Calculated properties

[PBEsol] InAlO3 (Cm): electron effective mass = 0.26 mₑ